Calculated properties

Calculations on F impurity at the Σ9 (221)[1-10] symmetric tilt grain boundary in body-centered cubic Mo (solute coverage of one atom per 0.89 nm²) with RPBE (remark: only its sign in r2SCAN was checked against measurements) yield a Rice-Wang strengthening energy per solute atom (positive = strengthening, negative = embrittling), solute in its most stable site on either fracture surface of -3.15 eV.